Simulation summary

Crystal & Symmetry & Method & Calculated VBM–CBM gap [eV] \\
\hline
Ni$_3$Al$_4$ & Cm & PBE & 0.00 \\